First-principles data

Task: estimate the hybrid DFT (HSE06) result for the tetragonal SrZrO$_{3}$ (101) surface in I4/mcm, No. 140 (terminated by a half-occupied layer of SrO over O, from the bulk band edges).
Answer: ionization energy 7.26 eV

Task: estimate the r²SCAN+rVV10 result for the BiSb$_{3}$Te$_{6}$ (0001) surface in R-3m, No. 166 (terminated by 4 Te over BiSb$_{3}$, from the bulk band edges).
Answer: E$_{vac}$ − E$_{CBM}$ 4.40 eV